crystal, space group, functional, remark, result, measured
CuAu(101) on top of BeAl2O4(100), -, r2SCAN+rVV10, this method failed a lab check: a work of adhesion's change between two substrates, W_sep 1.33 J m⁻²; W_adh (upper limit 2 × metal surface energy) 1.33 J m⁻²; Young–Dupré contact angle 93.0 deg, -
LaGa2(10-11) [P6/mmm] deposited on CuAlO2(10-10) [P63/mmc], -, r2SCAN+rVV10, this method failed a lab check: work of separation, W_sep 1.18 J m⁻², -
"Im-3m Na(110) on I4/mmm Pa(110), fit 2", -, r2SCAN+rVV10, -, W_sep 0.904 J m⁻²; minimum atom–atom distance between film and substrate 3.30 Å; contact potential difference V_CPD -0.702 eV, -
Im-3m Li(100) on P4/nmm CuMnAs(001), -, r2SCAN+rVV10, -, W_sep 2.14 J m⁻²; minimum atom–atom distance between film and substrate 2.55 Å; contact potential difference V_CPD -1.61 eV, -
NaBiO3(0001) [R-3] deposited on YScO3(110) [Pnma], -, r2SCAN+rVV10, -, W_sep 1.03 J m⁻²; minimum atom–atom distance between film and substrate 2.18 Å; interfacial dipole shift -1.05 eV, -
vertical HfSeS/BiOBr heterostructure of monolayers, -, r2SCAN+rVV10, -, interlayer binding energy 12.0 meV/Å^2; separation between the two sheets 3.40 Å; dipole-induced potential step at the interface 0.0455 eV, -
"ZrSiSe(001) [P4/nmm] deposited on WC(10-11) [P-6m2], coincidence cell 2", -, r2SCAN+rVV10, -, W_sep 1.89 J m⁻²; minimum atom–atom distance between film and substrate 2.54 Å; contact potential difference V_CPD 0.754 eV, -
"GaN(110) [F-43m] deposited on Rb2CaH4(001) [I4/mmm], coincidence cell 2", -, r2SCAN+rVV10, -, W_sep 1.01 J m⁻²; minimum atom–atom distance between film and substrate 1.76 Å; interfacial dipole shift 3.61 eV, -
"GeSe(001) [Pnma] deposited on Si(110) [Fd-3m], coincidence cell 4", -, r2SCAN+rVV10, -, W_sep 1.10 J m⁻²; minimum atom–atom distance between film and substrate 2.31 Å; interfacial dipole shift -0.269 eV, -
GaTi/ZrO2, -, DFT (r2SCAN), a learned potential made the glass, vacuum work function of the separated metal slab 3.57 eV; unrelaxed work of separation 2.69 J m⁻², -
Fe(100) [Im-3m] deposited on Cu2ZnGeSe4(001) [I-42m], -, r2SCAN+rVV10, -, minimum atom–atom distance between film and substrate 2.40 Å; interfacial dipole shift -0.838 eV, -
vertical MoxW1−xSe2 (x = 0.5)/MoS2 heterostructure of monolayers, -, r2SCAN+rVV10 with HSE06 band edges, -, conduction band offset ΔEc (positive if lower in MoS2) 0.478 eV, -
MgSiAs2(101) [I-42d] deposited on PbSe(100) [Fm-3m], -, r2SCAN+rVV10, -, W_sep 0.602 J m⁻²; minimum atom–atom distance between film and substrate 2.49 Å; interfacial dipole shift 0.749 eV, -
Sb3Pb/Al2O3, -, r2SCAN with HSE06 band edges, a learned potential made the glass; doubtful, p-type Schottky barrier 4.02 eV, -
Hf(0001) on top of Hf-terminated SrHfO3(010), -, r2SCAN+rVV10 with HSE06 band edges, -, n-type Schottky barrier 1.57 eV, -
LaTaO4(100) [P21/c]/CuGaSe2(110) [I-42d] junction, -, r2SCAN+rVV10 with HSE06 band edges, -, valence band offset ΔEv (positive if lower in CuGaSe2) -3.10 eV; conduction band offset ΔEc (positive if lower in CuGaSe2) 0.535 eV, -
SnLiS2, R-3m, DFT (r2SCAN), -, mass per unit volume 4.05 g cm⁻³; formation energy with respect to competing phases 97 meV atom⁻¹; cohesive energy Ec 3.50 eV per atom; total density of states (TDOS) at EF 0.35 per eV per atom, -
"ZnxCd1−xSe (x = 0.1875)/Zn0.375Cd0.25Mg0.375Se heterojunction, (001) orientation, at the in-plane lattice constant of InP", -, HSE06 with spin–orbit coupling, -, conduction band offset ΔEc (positive if lower in Zn0.1875Cd0.8125Se) 0.587 eV; valence band offset ΔEv (positive if lower in Zn0.375Cd0.25Mg0.375Se) 0.332 eV; calculated Eg(Zn0.1875Cd0.8125Se) 1.46 eV; calculated Eg(Zn0.375Cd0.25Mg0.375Se) 2.38 eV, -
Cu(111) on top of B2O3(01−11), -, r2SCAN+rVV10, this method failed a lab check: a work of adhesion's change between two substrates, W_sep 0.370 J m⁻²; W_adh (upper limit 2 × metal surface energy) 0.367 J m⁻²; Young–Dupré contact angle 143 deg, -
Lu(0001) [P63/mmc] deposited on ZrRu(111) [Pm-3m], -, r2SCAN+rVV10, -, W_sep 4.29 J m⁻²; minimum atom–atom distance between film and substrate 2.57 Å; contact potential difference V_CPD -0.456 eV, -
F-43m LiAlSi(110) on P63/mmc MoSe2(0001), -, r2SCAN+rVV10 with HSE06 band edges, -, valence band offset ΔEv (positive if lower in MoSe2) 1.08 eV; conduction band offset ΔEc (positive if lower in MoSe2) 0.145 eV, -
Cmcm InVO4(001) on Fm-3m CsF(110), -, r2SCAN+rVV10 with HSE06 band edges, -, valence band offset ΔEv (positive if lower in CsF) 0.727 eV; conduction band offset ΔEc (positive if lower in CsF) -1.97 eV, -
"LaGaO3/LaxY1−xScO3 (x = 0.5) heterojunction, (001) orientation, at the in-plane lattice constant of SrTiO3", -, a dielectric-dependent hybrid with spin–orbit coupling, this method failed a lab check: barrier for electrons, conduction band offset ΔEc (positive if lower in LaGaO3) 0.683 eV, -
R-3m Cs2O(0001) on P-3m1 HfSe2(0001), -, r2SCAN+rVV10 with HSE06 band edges, -, valence band offset ΔEv (positive if lower in HfSe2) 0.258 eV; conduction band offset ΔEc (positive if lower in HfSe2) 1.53 eV, -
Zn0.875Cd0.125Se/ZnSe on GaAs(001), -, HSE06 with spin–orbit coupling, -, conduction band offset ΔEc (positive if lower in Zn0.875Cd0.125Se) 0.138 eV; valence band offset ΔEv (positive if lower in ZnSe) 0.0410 eV; calculated Eg(Zn0.875Cd0.125Se) 2.14 eV; calculated Eg(ZnSe) 2.32 eV, -
Fm-3m LuN(100) on P63/mmc MoSe2(0001), -, r2SCAN+rVV10 with HSE06 band edges, -, valence band offset ΔEv (positive if lower in MoSe2) 0.690 eV; conduction band offset ΔEc (positive if lower in MoSe2) 0.353 eV, -
AlAs/GaAs on Al0.9375Ga0.0625As(001), -, HSE06 with spin–orbit coupling, -, conduction band offset ΔEc (positive if lower in AlAs) -0.118 eV; valence band offset ΔEv (positive if lower in GaAs) -0.603 eV; calculated Eg(AlAs) 1.99 eV; calculated Eg(GaAs) 1.27 eV, "the interface of AlAs with GaAs: valence band offset = 0.4 eV (GaAs's edge is the higher, GaAs-AlAs sequence; reverse sequence differs); the interface of GaAs with AlAs: conduction band offset = 0.29 eV (AlAs's edge is the higher, 300 K)"
"MoC(10-11) [P-6m2] deposited on Li3N(10-10) [P6/mmm], coincidence cell 2", -, r2SCAN+rVV10, -, minimum atom–atom distance between film and substrate 2.00 Å; interfacial dipole shift 2.71 eV, -
Hf(10-11) [P63/mmc] deposited on BiTaO4(010) [Pnna], -, r2SCAN+rVV10, this method failed a lab check: work of separation, W_sep 3.12 J m⁻², -
C2/m NbAs2(001) on Pnma LaYO3(100), -, r2SCAN+rVV10 with HSE06 band edges, this method failed a lab check: a barrier's change between two metals on one substrate, n-type Schottky barrier 2.12 eV; p-type Schottky barrier 4.24 eV, -
LaMg3(111) [Fm-3m] deposited on VP(10-10) [P63/mmc], -, r2SCAN+rVV10, -, W_sep 2.48 J m⁻²; minimum atom–atom distance between film and substrate 2.51 Å; contact potential difference V_CPD -2.55 eV, -
Hf(10-10)/MoSi2N4 monolayer, -, r2SCAN+rVV10, -, unrelaxed work of separation W_sep 0.804 J m⁻²; sheet-to-surface distance 2.50 Å; WF of the contact 4.03 eV; vacuum level change (sheet-covered minus bare surface) -0.605 eV, -